Calculated properties

β-Ga2O3 in #12, Bi(Ga), on the Ga site with 6 O neighbours at a mean 2.00 Å, net spin 0 μB at charge +2 and 1 μB at charge +1
functional: HISS
mass-weighted displacement ΔQ between the charge states (+2/+1): 2.13 amu^½ Å
largest displacement of an atom between the charge states (+2/+1): 0.16 Å

ferroelectric orthorhombic HfO2, Al(Hf), net spin 2 μB at charge +1 and 1 μB at charge 0
functional: HISS
remark: the same atoms are lower as another defect
mass-weighted displacement ΔQ between the charge states (+1/0): 3.28 amu^½ Å
largest displacement of an atom between the charge states (+1/0): 0.17 Å

rutile SnO2 in P42/mnm, Ru on Sn's site, net spin 3 μB at charge +1 and 2 μB at charge 0
functional: DD-r²SCAN
mass-weighted displacement ΔQ between the charge states (+1/0): 1.44 amu^½ Å
largest displacement of an atom between the charge states (+1/0): 0.07 Å

GaInO4Zn in #10, Zn(Ga)-N(O), with its cations ordered, on the O site with 2 Ga + 2 Zn neighbours at a mean 2.03 Å, net spin 1 μB at charge -1 and 0 μB at charge -2
functional: DFT (r2SCAN)
remark: the pair isn't bound at some charges
mass-weighted displacement ΔQ between the charge states (-1/-2): 4.39 amu^½ Å
largest displacement of an atom between the charge states (-1/-2): 0.35 Å

zinc-blende GaAs in F-43m, Zn on Ga's site next to a vacancy of Ga, net spin 0 μB at charge -2 and 1 μB at charge -3
functional: DFT (r2SCAN)
remark: the same atoms are lower as another defect; the spin is unsure; the pair isn't bound at some charges
mass-weighted displacement ΔQ between the charge states (-2/-3): 1.94 amu^½ Å
largest displacement of an atom between the charge states (-2/-3): 0.12 Å

cubic SeZn, P(Se), net spin 1 μB at charge 0 and 0 μB at charge -1
functional: DD-r²SCAN
mass-weighted displacement ΔQ between the charge states (0/-1): 2.59 amu^½ Å
largest displacement of an atom between the charge states (0/-1): 0.17 Å

ordered Hf0.5Zr0.5O2 in #7, V(Zr)-V(O), on the O site with 2 Hf + 1 Zr neighbours at a mean 2.11 Å, net spin 0 μB at charge +2 and 1 μB at charge +1, in a metastable form at charge +2
functional: DFT (r2SCAN)
remark: a lower electronic state was found; one charge would lose its carrier to a band
mass-weighted displacement ΔQ between the charge states (+2/+1): 3.66 amu^½ Å
largest displacement of an atom between the charge states (+2/+1): 0.60 Å

HfO4Si in #141, Zn(Hf), net spin 1 μB at charge +1 and 0 μB at charge 0
functional: DFT (r2SCAN)
remark: the same atoms are lower as another defect; the spin is unsure; one charge would lose its carrier to a band
mass-weighted displacement ΔQ between the charge states (+1/0): 0.69 amu^½ Å
largest displacement of an atom between the charge states (+1/0): 0.02 Å